Simulation summary

Calculations on the reaction CF2O* → CF2* + O* on Rh(100) with rev-vdW-DF2 (remark: not checked against measurements) yield a reaction energy (each species adsorbed separately) of -0.11 eV.
Calculations on ethylcyclopentadienyl elimination from surface-bound Al(CH<sub>3</sub>CH(CH<sub>2</sub>)CH<sub>3</sub>)2(EtCp) to Al(CH<sub>3</sub>CH(CH<sub>2</sub>)CH<sub>3</sub>)2* + EtCp* on the Al/Ru-terminated (110) surface of RuAl with RPBE//rev-vdW-DF2 (remark: this method puts whole depositions too far uphill; an adsorbate's ring lies on the surface, and has nearly left its metal) yield a reaction energy (each species adsorbed separately) of -0.68 eV.
Calculations on the Si<sub>2</sub>H<sub>6</sub>* → 2 SiH<sub>3</sub>* step on the Si-terminated NbSi<sub>2</sub>(10-12) surface at a precoverage of 3.9 N(CH<sub>3</sub>)<sub>2</sub> per nm² (1.53 nm² of surface per periodic cell) with optB88-vdW//rev-vdW-DF2 (remark: not checked against measurements; the layer rearranges into a higher form than its reference, and a lower one may exist; an adsorbed state may be short-lived) yield a reaction energy (each species adsorbed separately) of -0.69 eV.
Calculations on the reaction ZrCp2Cl* + Al(CH3)3Cl* → Zr(CH3)Cp2Cl* + Al(CH3)2Cl* on Al-terminated D023-ZrAl3(110) with RPBE//rev-vdW-DF2 (remark: this method puts whole depositions too far uphill) yield a reaction energy (each species adsorbed separately) of -0.03 eV.
Calculations on SiH<sub>4</sub>* + Br* → SiH<sub>3</sub>* + HBr* on Si-terminated Mo<sub>5</sub>Si<sub>3</sub>(110) with r2SCAN+rVV10//rev-vdW-DF2 (remark: not checked against measurements) yield a reaction energy (each species adsorbed separately) of 1.43 eV.
Calculations on the reaction Ta-O + HCl → Ta-Cl + H-O of one molecule with one Ta-O bond in amorphous Ta2O5 (at one 1.89 Å bond picked for a low transition state, with the attacked Ta bonded to 5 O, and the leaving O to 2 Ta at an angle of 160° to the bond) with PBE0-D3(BJ) on r2SCAN+rVV10 geometries (remark: the same calculation in r2SCAN+rVV10 missed its lab check on reaction energies; a learned potential made the glass; the search is unsure in glasses with a metal; the attacked bond doesn't fully break) yield a reaction energy (from the free gas and the empty glass, negative if favourable) of 0.08 eV.
Calculations on the surface reaction CH<sub>3</sub>C(CH<sub>2</sub>)(CH<sub>3</sub>)N_ads → CH<sub>3</sub>C(CH<sub>2</sub>)CH<sub>3</sub>_ads + N_ads on Mo(110) with 23.2 × 10¹⁴ cm⁻² of preadsorbed B (1.12 nm² of surface per periodic cell) with rev-vdW-DF2 (remark: not checked against measurements) yield a reaction energy (each species adsorbed separately) of -0.28 eV.
With r2SCAN+rVV10, we obtain for the etch step *SnBr + HBr(g) → *SnBr-Br + H (on 1 O) (HBr splitting its H-Br bond; once the site has reacted with 1 HBr) on clean (110) face of SnO<sub>2</sub> in the tetragonal rutile structure (computational cell spanning 1.29 nm² in the surface plane) (remark: not checked against measurements; other bonds change too; sensitive to the slab's thickness; the product isn't quite the equation's) a reaction energy (from the separated reactants to the product) of -0.59 eV.
With HSE06-D3(BJ)//r2SCAN+rVV10 with a CCSD(T) cluster correction, we obtain for the etch step (*Si)2(*SiF)GeF + F(g) → (*Si)(*SiF)GeF2 + *Si• (F• breaking the Ge-Si back bond, from the Ge side; Ge in place of the reacting Si atom) on F-terminated Si(100)-(2×1), one F per dimer atom (simulation cell with a 1.18 nm² cross-section parallel to the surface) (remark: not checked against measurements; its electronic state is in doubt) a reaction energy (from the separated reactants to the product) of -2.60 eV.
With RPBE//rev-vdW-DF2, we obtain for the elementary step CH<sub>3</sub>N(CH<sub>3</sub>)CH<sub>2</sub>CH(O)N(CH<sub>3</sub>)CH<sub>3</sub>* + * → CH<sub>3</sub>N(CH<sub>3</sub>)CH<sub>2</sub>CHN(CH<sub>3</sub>)CH<sub>3</sub>* + O* on Co(0001) (remark: not checked against measurements) a reaction energy (each species adsorbed separately) of 0.08 eV.
With RPBE//rev-vdW-DF2, we obtain for the reaction Hf(HN(CH3)2)(N(CH3)2)2CpN* → Hf(N(CH3)2)2CpN* + HN(CH3)2* on Hf/N-terminated HfN(100) (remark: this method puts whole depositions too far uphill) a reaction energy (each species adsorbed separately) of -0.46 eV.
Calculations on the reaction P-O + HCl → P-Cl + H-O of one molecule with one P-O bond in Si<sub>28</sub>B<sub>6</sub>P<sub>4</sub>O<sub>75</sub> model of BPSG with three B and two P for every 14 Si (average of 3 typical bonds) with r2SCAN on r2SCAN+rVV10 geometries (remark: the same calculation in r2SCAN+rVV10 missed its lab check on reaction energies; the glass is a bond-switching model) yield a reaction energy (from the free gas and the empty glass, negative if favourable) of 0.83 eV.
With HSE06-D3(BJ)//r2SCAN+rVV10, we obtain for the etch step (*N)2(*NH)SiCl + HF(g) + NH3(g) → (*N)2SiClF + *NH2 + NH3(g) (HF breaking the Si-N back bond (to *NH), with NH3 as the proton's relay) on β-Si3N4(0001) with 6.0 Cl and 6.0 NH per nm² (1.50 nm² cell) (remark: not checked against measurements; other bonds change too; the path runs on past a lower adduct) a reaction energy (from the separated reactants to the separated products) of 1.43 eV, a reaction energy (from the separated reactants to the adsorbed products, before desorption) of 1.25 eV and a desorption energy of the gaseous product of 0.19 eV.
Calculations on the ligand transfer O* + SOBr2 → O-SOBr* + Br*, which hands Br to a top Mo atom (originally bonded to 6 O) on pristine α-MoO<sub>3</sub>(010) (simulation cell with a 1.29 nm² cross-section parallel to the surface) with RPBE//r2SCAN+rVV10 (remark: not checked against measurements; the ligand ends on another atom; the slab may be too thin) yield a reaction energy (from the separated reactants to the product, at the best site found) of 1.91 eV.
Calculations on the reaction Br* + H* → HBr(g) (recombinative desorption) at facing atoms of two dimer rows (Ge-Br and Sn-H) on (001)-(2×1) surface of Ge, clean away from the reaction site (cell cross-section 2.56 nm² parallel to the surface) with r2SCAN+rVV10 (remark: not checked against measurements) yield a reaction energy (to the separated products) of 1.45 eV, a reaction energy (to the adsorbed products, before desorption) of 0.99 eV and a desorption energy of the gaseous product of 0.46 eV.
Calculations on the reaction Ni(CO)4* → Ni(CO)3* + CO* on Ni-terminated δ-Ni2Si(100) (axes b < a < c) with r2SCAN+rVV10//rev-vdW-DF2 (remark: this method puts whole depositions too far uphill) yield a reaction energy (each species adsorbed separately) of -2.14 eV.